## the reaction cyclo[CH(SiH2)CHCHCHCH]* → (Cp)* + SiH2* on Si/Ti-terminated Ti5Si3(0001)
rev-vdW-DF2 results
remark: this method missed its lab check; the program warned about an electronic state
activation barrier relative to the adsorbed reactant: 0.34 eV

## hexagonal La<sub>2</sub>O<sub>3</sub> (space group P-3m1), Sr–Al complex (Sr<sub>La</sub>–Al<sub>La</sub>), charge -1, atom: Sr with 7 O at 2.40 to 2.83 Å, part of the defect
PBEsol ΔSCF on r2SCAN geometries results
remark: such values missed their lab check, which had only other elements
Sr 3d core-level shift with respect to Sr_La in the -1 charge state: 0.04 eV

## clean surface of Al<sub>2</sub>O<sub>3</sub> in the amorphous phase, Cl atom (in Cl3Zr; bonded to Zr; one of 2 alike) of reacted ZrCl4 (split into Cl3Zr (on Al and O) and Cl (on Al)), coverage 0.90 per nm²
r2SCAN ΔSCF on r2SCAN+rVV10 geometries results
remark: not checked against measurements; one small patch, and a learned potential made the glass; other products may be lower
E<sub>B</sub>(Cl 2p3/2) − E<sub>B</sub>(Cl 2p3/2, Cl bonded to Zr in ZrCl<sub>4</sub> gas): -1.08 eV
Cl 2p3/2 BE shift, initial-state part (reference: Cl bonded to Zr in gas-phase ZrCl<sub>4</sub>): -0.24 eV
final-state term of ΔBE(Cl 2p3/2) vs. gas-phase ZrCl<sub>4</sub> (reference Cl bonded to Zr): -0.84 eV

## structurally distorted (100)-oriented cubic TaN with a bare surface, surface Ta atom (bonded to 5 N, and to 2 C of the adsorbate; 0.1 Å below the adsorbate-free surface's top heavy atom; one of 2 alike) beside intact adsorbed dicobalt hexacarbonyl tert-butylacetylene, coverage 0.65 per nm²
r2SCAN ΔSCF on r2SCAN+rVV10 geometries results
remark: its lab check passed, but had no case like this; the thin slab distorts; the surface is metastable, as it has a lower form; a lower magnetic state wasn't used; partly dissociated, with a bond stretched by over 18%; the slab is probably too thin, so it may be 0.4 eV off
binding energy offset of the tantalum 4f7/2 photoemission peak from the substrate's own peak: -0.05 eV
initial-state Ta 4f7/2 chemical shift referenced to the substrate signal: -0.25 eV
Ta 4f7/2 core-level shift from the substrate line (final-state part only): 0.20 eV

## clean (110) face of GaAs, reaction In(CH3)3(g) → In(CH3)2* + CH3* (dissociative adsorption; In(CH3)2 goes to the As atom and CH3 to the Ga atom) at two top atoms that face each other across a trough (bare Ga and bare As), 1.35 nm² cell
HSE06-D3(BJ)//r2SCAN+rVV10 results
remark: not checked against measurements
E<sub>ads</sub> before reaction (negative = bound): -1.32 eV
ΔE<sub>rxn</sub> from the separated reactants to the product: -1.65 eV

## elementary step Zr(CH<sub>3</sub>O)(CH<sub>3</sub>)* → Zr(CH<sub>3</sub>O)* + CH<sub>3</sub>* on the Al-terminated D0₂₃-ZrAl<sub>3</sub>(110) slab
harmonic transition-state theory on optB88-vdW//rev-vdW-DF2 results
remark: the same calculation in rev-vdW-DF2 missed its lab check on barriers; the saddle has no imaginary mode on a rigid slab
log10(k<sub>1</sub>/s⁻¹), forward step, T = 200 °C: 5.3
log10(k<sub>1</sub>/s⁻¹), forward step, T = 300 °C: 6.7
log10(k<sub>1</sub>/s⁻¹), forward step, T = 400 °C: 7.6
lg(k<sub>rev</sub>/s⁻¹) at 300 °C, site-normalised, unit coverages: 7.9

## clean (-111) face of ZrO<sub>2</sub> in the monoclinic phase, C atom (bonded to 3 H and C; one of 4 alike) of intact adsorbed SiH2(NEt2)2, coverage 0.75 per nm²
PBEsol ΔSCF on r2SCAN+rVV10 geometries results
remark: not checked against measurements
core-level C 1s binding-energy shift relative to C bonded to 3 H and C in gaseous SiH2(NEt2)2: -0.48 eV

## one Cl atom replacing one O atom in amorphous In-Ga-Zn oxide (In:Ga:Zn atomic ratio 1:3:6)
DFT-r2SCAN results
remark: a learned potential made the glass; not checked against measurements; a lower hop is often missed; one hop doesn't show how mobile it is; the sites that gave a value needn't be typical
site-to-site standard deviation of the lowest single-hop migration barrier of Cl in charge state +1: 0.87 eV

## elementary step H<sub>2</sub>O* → OH* + H* on EtCp-covered Ru(10-15) (1.8 EtCp nm⁻²), 1.69 nm² cell
harmonic transition-state theory on RPBE//rev-vdW-DF2 results
log10(k<sub>1</sub>/s⁻¹), forward step, T = 200 °C: 7.4
log10(k<sub>1</sub>/s⁻¹), forward step, T = 300 °C: 8.3
log10(k<sub>1</sub>/s⁻¹), forward step, T = 400 °C: 9.0
lg(k<sub>rev</sub>/s⁻¹) at 300 °C, site-normalised, unit coverages: 1.0

## zincite (ZnO), S–Cu complex (S<sub>O</sub>–Cu<sub>Zn</sub>), charge +1, spin 1, about Cs symmetry, nucleus: Cu with 3 O at 1.88 to 1.90 Å and 1 S at 2.24 Å, part of the defect and with the most spin
PBEsol on HSE06 geometries results
remark: not checked against measurements; another electronic state than HSE06's
copper-63 quadrupolar coupling constant: -49.0 MHz

## β-Si<sub>3</sub>N<sub>4</sub>(0001) with NH<sub>2</sub> and NH coverages of 6.0 and 6.0 nm⁻², etch step (*N)2(*NH)SiBr + H2O(g) → (*N)2(*NH)Si(OH) + HBr(g) (H2O replacing Br), 1.50 nm² cell
r2SCAN+rVV10 results
E<sub>HOMO</sub> − E<sub>vac</sub> of the slab before reaction: -4.57 eV
LUMO level of the slab before the etch step (E<sub>vac</sub> = 0): -0.64 eV
vacuum-referenced energy of the slab's highest occupied state after reaction and desorption of any volatile product: -4.24 eV
lowest unoccupied orbital energy ε<sub>LUMO</sub> of the slab relative to E<sub>vac</sub> (post-step, any volatile product removed): -0.57 eV

## the reaction Rh(acac)(cod)* → Rh(cyclo[CH2CH2CHCHCH2CHCHCH])(acac)* + H* on Rh(111) precovered with 23.5 B per nm², 1.57 nm² cell, acac: acetylacetonate, cod: 1,5-cyclooctadiene
RPBE//rev-vdW-DF2 results
remark: the surface itself rearranges; an adsorbed state may be short-lived; the layer has a lower arrangement that the search missed; the search may have missed a lower arrangement of the layer
activation barrier relative to the adsorbed reactant: 2.01 eV

## low quartz (SiO<sub>2</sub>), Ag on the Si site, net spin 1 μB at charge -2 and 0 μB at charge -3, in a metastable form at charge -3
DD-r2SCAN results
remark: an unsure charge correction; such values missed their lab check
vertical luminescence energy for conduction-band electron capture, initial defect charge -2: 0.96 eV
vertical photoionisation energy for electron release from charge state -3: 4.64 eV
vertical luminescence energy for valence-band hole capture, initial defect charge -3: 5.94 eV
E<sub>abs</sub> for hole photoemission to the valence band from q = -2 (vertical): 9.63 eV

## rutile TiO<sub>2</sub> with 1 Ga_Ti and 1 Li_i per 16-f.u. cell, lowest arrangement found, stress-free, space group Cm, the ideal rutile cell's axes a ≤ b
r2SCAN+rVV10 results
remark: not checked against measurements; the rutile cell can't hold a distortion that may lower it
a-axis lattice constant: 4.580 Å
unit cell parameter b: 4.645 Å
lattice parameter c: 2.946 Å
cell volume per formula unit: 31.33 Å³
largest cell-angle deviation Δθ<sub>max</sub> from 90°: 0.4 °

## non-crystalline In-Zn oxide of metal composition In:Zn = 1:3, Zn atom (bonded to 4 O; 2.33 Å from the defect) at interstitial H (charge +1; as a hydroxyl; nearest metals Zn at 2.3 Å, In at 2.5 Å, In at 2.5 Å, In at 2.7 Å and In at 2.8 Å)
LAK on r2SCAN geometries results
remark: such values missed their lab check; a learned potential made the glass
C_Q (e²qQ/h) of ⁶⁷Zn: -17.2 MHz

## Ir (space group Fm-3m), randomly distributed substitutional S on Ir sites, 2.9 per 100 lattice sites
DFT-PBEsol results
remark: not fully relaxed
d<sub>min</sub>(S–S): 2.91 Å
d<sub>min</sub>(S–Ir): 2.30 Å
d<sub>min</sub>(Ir–Ir): 2.64 Å